First-principles data

MACE-MPA-0+D3(BJ) (machine-learned potential) run on SrTeSO₆ in R3, no. 146 (remark: doubtful: the cell and its end members may not have kept one structure) finished: SrS₂O₆–SrTe₂O₆ mixing energy (R3 endmembers as reference) = 260.6 meV per atom